1. titanium disilicide (TiSi<sub>2</sub>) in No. 63, N at a vacancy trap on the Ti sublattice, N coordination: 3 Si + 1 Ti: r²SCAN N Bader charge -2.30 e, QTAIM atomic basin volume of N 13.0 Å3
2. second transition state in the aqueous cleavage of the Si-O bond of SiF<sub>3</sub>-OSiH<sub>3</sub> (a cluster model of SiO<sub>2</sub>) by H<sub>2</sub>O<sub>2</sub> (keeping its O-O bond), 3 further explicit waters, etchant at 1 mol/L, associative path; at this point: H transfer: ωB97M-V/SMD//B3LYP-D4 bond order (Wiberg) of the Si–O linkage to the departing fragment 0.70, partial charge on the central Si from IAO population analysis 2.02 e, IAO partial charge of the leaving oxygen atom -1.03 e
3. surface-hydroxylated m-HfO<sub>2</sub>(001) (7.6 OH_br/nm²), F atom (in F5Mo; bonded to Mo, and to Hf of the surface) of reacted MoF6 (split into F5MoO (with O from the slab, on Hf) and F (on Hf)), surface coverage 0.95 nm⁻²: HSE06 ΔSCF on r2SCAN+rVV10 geometries (remark: its lab check passed, but had no case like this; other products may be lower) F 1s binding energy (referenced to the vacuum level of the adsorbate-free surface, calibrated to one measured line) 689.91 eV
4. clean Ta(110) surface, C atom (in C2H4; bonded to 2 H and C, and to 2 Ta of the surface; one of 2 alike) of the adsorbed product of the step Et* → CH2=CH2* + H* (earlier: Et is adsorbed alone), surface coverage 0.81 nm⁻²: r2SCAN ΔSCF on r2SCAN+rVV10 geometries (remark: the product may have lower forms) C 1s core-level binding energy (CLBE, Fermi-level reference, aligned to one measured peak) 284.07 eV
5. amorphous InGaZnO4, Ga atom (bonded to 4 O; to 5 O without the defect; 2.50 Å from the defect) at interstitial H (charge +1; as a hydroxyl; nearest metals Ga at 2.5 Å, Ga at 2.5 Å, In at 2.8 Å, In at 2.8 Å and Ga at 3.2 Å): HSE06 on r2SCAN geometries (remark: such values missed their lab check; a learned potential made the glass; includes a lasting rearrangement of the glass) ⁷¹Ga NMR quadrupolar coupling parameter C_Q -15.5 MHz
6. the reaction Ni(CH2CHCH2)(Cp)* → Ni(CH2CHCH)(Cp)* + H* on Ni/Si-terminated NiSi(111) precovered with 3.5 CH3 per nm², 1.16 nm² cell: rev-vdW-DF2 (remark: this method missed its lab check on clean surfaces' barriers; the layer rearranges into a higher form than its reference, and a lower one may exist; DFT didn't follow the whole path; it binds differently on the clean surface) TS energy shift, covered minus clean surface, gas-referenced 0.44 eV
7. amorphous Nb2O5, reaction Nb-O + H2 → Nb-H + H-O of one molecule with one Nb-O bond, at one 1.89 Å bond picked as typical, with the attacked Nb bonded to 7 O, and the leaving O to 2 Nb at an angle of 139° to the bond: rev-vdW-DF2 on r2SCAN+rVV10 geometries (remark: the same calculation in r2SCAN+rVV10 missed its lab check on reaction energies; a learned potential made the glass; other bonds change too; the search is unsure in glasses with a metal; reducing the cations instead may be far more favourable; the attacked bond doesn't fully break) E(product) − E(empty glass) − E(free molecule) 1.33 eV
8. Sn_Ga near the a-Al<sub>2</sub>O<sub>3</sub>/a-InGa<sub>3</sub>Zn<sub>2</sub>O<sub>8</sub> interface, 0.7 Å from interface 1 in a-InGa<sub>3</sub>Zn<sub>2</sub>O<sub>8</sub>, coordinated by 4 O: r²SCAN (remark: one site in one model; includes a wider rearrangement of the stack; not converged with the cell's size; the same calculation in HSE06 missed its lab check) effective U for charge state 0 -0.90 eV
9. pristine wurtzite ZnO(10-10), etch step Cl2(g) → Cl (on 1 O and 1 Zn) + Cl (on 2 Zn), with the surface's Zn-O formed, and Zn-O parted (Cl2 breaking its Cl-Cl bond), periodic slab with a lateral area of 1.34 nm²: r2SCAN+rVV10 (remark: charges from the smooth valence density) net atomic charge of the reacting Zn in the TS from Bader analysis 1.23 e, net atomic charge of the reacting O in the TS from Bader analysis -0.90 e
10. wurtzite BeO in P63mc, interstitial B, charge +3: HSE B–O distance (4th nearest O atom) 1.54 angstrom, bond-stretching force constant k between B and its 4th closest O atom 4.9 eV/Å²
11. hexagonal SiC (4H, P6₃mc) containing 3.8×10²⁰ Sb atoms/cm³ in place of 0.781% of the C atoms, periodic array of neutral dopants, site beside 4 Si (hexagonal), at the undoped r2SCAN lattice, a competing form, moved to the site beside 4 Si (quasi-cubic), site symmetry 3m: r²SCAN (remark: not checked against measurements) energy referenced to the most stable defect geometry with local symmetry 3m 0.01 eV, average first-shell distance around antimony 2.316 angstrom, smallest first-neighbour distance around antimony 2.315 angstrom, largest first-shell Sb–neighbor separation 2.319 angstrom, distance of Sb from the ideal lattice position 0.05 angstrom
12. interstitial Ag in amorphous GeSe, charge state +1, averaged over cells: HSE06 on r2SCAN geometries (remark: not checked against measurements; a learned potential made the glass) migration energy barrier to a distance of 10 Å, referenced to the lowest site 0.61 eV
13. MoP in P-6m2, Mn migration by the vacancy mechanism, on Mo's site, paired with a vacancy of Mo: optB86b-vdW on r2SCAN geometries (remark: not checked against measurements) binding energy of the solute–vacancy pair (positive values mean binding) 0.02 eV
14. clean Pd(111) surface, C atom (bonded to H and 2 C, and to Pd of the surface) of intact adsorbed Ru(EtCp)2, surface coverage 0.95 nm⁻²: r2SCAN ΔSCF on r2SCAN+rVV10 geometries (remark: not checked against measurements; partly dissociated, with a bond stretched by over 18%) carbon 1s core-electron binding energy plus the adsorbate-free surface's work function, relative to C bonded to H, 2 C and Ru in gas-phase bis(ethylcyclopentadienyl)ruthenium(II) (1.43, 1.43 and 2.18 Å from its heavy neighbours) -0.75 eV, initial-state part of the C 1s shift (relative to C bonded to H, 2 C and Ru in gaseous Ru(EtCp)2, 1.43, 1.43 and 2.18 Å from its heavy neighbours, after adding the adsorbate-free surface's work function) 1.80 eV, final-state (screening) part of the C 1s shift (relative to C bonded to H, 2 C and Ru in gaseous Ru(EtCp)2, 1.43, 1.43 and 2.18 Å from its heavy neighbours, after adding the adsorbate-free surface's work function) -2.55 eV
15. diffusion of the pair of substitutional Mg and a vacancy on Si sites along the (114)[1-10] symmetric tilt grain boundary in C11b MoSi2: GGA-PBEsol (remark: not checked against measurements; may be too low, as the bulk's cell is small) ΔE<sub>seg</sub> (reference: same defect in bulk MoSi<sub>2</sub>, negative = segregation favored) -4.19 eV
16. bare Ir(111), C atom (in C6H18N3Ti; bonded to 3 H and N; one of 6 alike) of the adsorbed product of the step Ti(NMe2)4 → Ti(NMe2)3* + NMe2*, coverage 0.98 per nm²: r2SCAN on r2SCAN+rVV10 geometries (remark: the product may have lower forms) atoms-in-molecules (AIM) charge on C in the ground state 0.32 e, QTAIM charge of C in the presence of the core hole, including the hole's charge -0.80 e, Bader electron gain ΔN of the adsorbate in response to core ionization (overestimates the transferred charge) 0.61, difference between the highest and lowest initial-state C 1s shifts of like atoms 0.58 eV